{"compound": "Rh3Sn", "space_group": "Pm-3m", "system": "Zn substituting for Sn, 1 in 8", "method": "GGA-PBEsol", "mean density of states in a window of roughly ±0.4 eV centred on E_F [states/eV per atom]": 1.086}